DFT results

Formula	Space group	Case	Method	Result	observed
NiPd2Si8Ti5	Pm	under biaxial strain of +2% in the (001) plane	DFT-PBEsol	density of states within about 0.4 eV of the Fermi level 0.486 states/eV per atom; energy relative to the unstrained cell 7.626 meV/atom; mean in-plane stress, positive in tension 4.285 GPa	-
GeIr2Si3Ti4	Cm	-	HSE12+SOC	density of states within about 0.4 eV of the Fermi level 0.260 states/eV per atom	-
Rh2Si2U	I4/mmm	-	AM05	density of states within about 0.4 eV of the Fermi level 1.520 states/eV per atom; largest spin moment on one atom 1.561 μB	ordered moment = 1.95 μB (ThCr2Si2 type, for U)
BiSbTe	Pnma	with the lattice vectors of BiAsTe	DFT-PBEsol	density of states within about 0.4 eV of the Fermi level 0.262 states/eV per atom; shear modulus (Hill average) 28.11 GPa; Young's modulus (Hill average) 73.73 GPa; Poisson's ratio (Hill average) 0.311; longitudinal speed of sound in a polycrystal 3.389 km/s; transverse speed of sound in a polycrystal 1.773 km/s	-